ScInAl2N4 (space group P-4m2) (-2.4% biaxial strain in the (100) plane) was studied in rSCAN, where its ΔE vs. the undeformed cell equals 16.27 meV atom⁻¹ and its average in-plane stress (σxx + σyy)/2 (tensile > 0) equals -8.553 GPa.
2H-YCuO2 (space group P63/mmc) (-0.5% biaxial strain in the (0001) plane) was studied in DFT-PBEsol, where its ΔE vs. the undeformed cell equals 0.463 meV atom⁻¹ and its average in-plane stress (σxx + σyy)/2 (tensile > 0) equals -0.992 GPa.
tetragonal BaO2 (space group I4/mmm) (-1.5% uniaxial strain along [110]) was studied in CHGNet 0.3.0 (machine-learned potential), where its ΔE vs. the undeformed cell equals 1.432 meV atom⁻¹ and its uniaxial stress (tension positive) equals -1.551 GPa.
Within rVV10, Ga₃Al₃TeSe₂S₃ (space group P31m, trigonal) (+1% equibiaxial strain in (0001)) is found to have a ΔE vs. the undeformed cell of 1.600 meV atom⁻¹ and an average in-plane stress (σxx + σyy)/2 (tensile > 0) of 1.009 GPa.
Within DFT-PBEsol, Mg₃ZnO₄ (space group P4/nmm, tetragonal) (-2.25% equibiaxial strain in (001)) is found to have a ΔE vs. the undeformed cell of 10.47 meV atom⁻¹ and an average in-plane stress (σxx + σyy)/2 (tensile > 0) of -8.175 GPa.
Within PET-OMAD-S (machine-learned potential), MgHgBeS₃ (space group Imm2, orthorhombic) (-3% equibiaxial strain in (001)) is found to have a ΔE vs. the undeformed cell of 8.842 meV atom⁻¹ and an average in-plane stress (σxx + σyy)/2 (tensile > 0) of -2.399 GPa.
Within PET-OMat-S (machine-learned potential), Mg₄Zn₃O₇ (space group I4/mmm, tetragonal) (-3% equibiaxial strain in (001)) is found to have a ΔE vs. the undeformed cell of 15.90 meV atom⁻¹ and an average in-plane stress (σxx + σyy)/2 (tensile > 0) of -9.293 GPa.
Within DFT-HSE06, ZnMoN₂ (space group P6₃mc, hexagonal) (+1% equibiaxial strain in (10-10)) is found to have a ΔE vs. the undeformed cell of 3.951 meV atom⁻¹ and an average in-plane stress (σxx + σyy)/2 (tensile > 0) of 5.992 GPa.
KTaO3 (space group Pm-3m) (+2% uniaxial strain along [111], other dimensions held) was studied in PET-OMAD-S (machine-learned potential), where its ΔE vs. the undeformed cell equals 4.855 meV atom⁻¹ and its uniaxial stress (tension positive) equals 6.080 GPa.
Cu2HgSiSeTe3 (space group Cm) (-3.6% uniaxial strain along [100], other dimensions held) was studied in AM05, where its ΔE vs. the undeformed cell equals 9.900 meV atom⁻¹ and its uniaxial stress (tension positive) equals -3.394 GPa.
Within SOGGA, In₃Ga₂AsSb₄ (space group R3m, rhombohedral) (-2.25% axial strain along [0001] at fixed cross-section) is found to have a ΔE vs. the undeformed cell of 4.721 meV atom⁻¹ and a uniaxial stress (tension positive) of -2.162 GPa.
Within DFT-PBEsol, α-gallium oxide (space group R-3c, rhombohedral) (under uniaxial strain of +4.5% in the [1-100] direction) is found to have a ΔE vs. the undeformed cell of 15.28 meV atom⁻¹ and a uniaxial stress (tension positive) of 10.79 GPa.
Within r2SCAN+D3(BJ)-ATM, tin carbide (space group P4₂/mnm, tetragonal) (under uniaxial strain of +0.5% in the [001] direction) is found to have a ΔE vs. the undeformed cell of 0.331 meV atom⁻¹ and a uniaxial stress (tension positive) of 1.268 GPa.
AlGe₂Sb (space group I-42d, tetragonal) (biaxially strained by +1.6% in the (001) plane, cell otherwise fixed) was studied in MS1, where its ΔE vs. the undeformed cell equals 5.519 meV atom⁻¹ and its average in-plane stress (σxx + σyy)/2 (tensile > 0) equals 2.068 GPa.
germanium carbide (space group R-3m, rhombohedral) (-1.5% equibiaxial strain in (10-10)) was studied in PET-OMat-S (machine-learned potential), where its ΔE vs. the undeformed cell equals 7.477 meV atom⁻¹ and its average in-plane stress (σxx + σyy)/2 (tensile > 0) equals -6.443 GPa.
Within DFT-r2SCAN, 2H-barium nickelate (under uniaxial strain of -2% in the [0001] direction) is found to have a ΔE vs. the undeformed cell of 4.496 meV atom⁻¹ and a uniaxial stress (tension positive) of -5.496 GPa.
Within DFT-r2SCAN, CoIr₃Sb₄Te₄ (space group R3, rhombohedral) (+1.2% equibiaxial strain in (0001)) is found to have a ΔE vs. the undeformed cell of 4.757 meV atom⁻¹ and an average in-plane stress (σxx + σyy)/2 (tensile > 0) of 2.819 GPa.
AgMnO2 (space group C2/m) (+1% biaxial strain in the (100) plane) was studied in PET-OMat-S (machine-learned potential) (remark: not the ground state), where its ΔE vs. the undeformed cell equals 1.625 meV atom⁻¹ and its average in-plane stress (σxx + σyy)/2 (tensile > 0) equals 2.022 GPa.
Within DFT (LDA), InGa3P4 (space group P3m1) (-1.2% biaxial strain in the (10-10) plane) is found to have a ΔE vs. the undeformed cell of 3.514 meV atom⁻¹ and an average in-plane stress (σxx + σyy)/2 (tensile > 0) of -2.172 GPa.
3R-silver indium oxide (under uniaxial strain of +1.2% in the [1-100] direction) was studied in PET-OMat-S (machine-learned potential), where its ΔE vs. the undeformed cell equals 0.805 meV atom⁻¹ and its uniaxial stress (tension positive) equals 1.410 GPa.
GeSi₇ (space group P3m1, trigonal) (-1% equibiaxial strain in (10-10)) was studied in Tersoff (force field), where its ΔE vs. the undeformed cell equals 2.439 meV atom⁻¹ and its average in-plane stress (σxx + σyy)/2 (tensile > 0) equals -1.941 GPa.
Within rVV10, LaH₂I (space group R-3m, rhombohedral) ([11-20]–[1-100] shear strain: +4.5%) is found to have a ΔE vs. the undeformed cell of 4.656 meV atom⁻¹ and a σ_shear of 1.577 GPa.
CdB₂PbO₆ (space group R-3, rhombohedral) (biaxially strained by +2.4% in the (10-10) plane, cell otherwise fixed) was studied in PET-OMat-S (machine-learned potential), where its ΔE vs. the undeformed cell equals 9.494 meV atom⁻¹ and its average in-plane stress (σxx + σyy)/2 (tensile > 0) equals 5.008 GPa.
Within PET-OMat-S (machine-learned potential), GaAl₂N₂P (space group Cm, monoclinic) (biaxially strained by +2.4% in the (100) plane, cell otherwise fixed) is found to have a ΔE vs. the undeformed cell of 14.95 meV atom⁻¹ and an average in-plane stress (σxx + σyy)/2 (tensile > 0) of 6.853 GPa.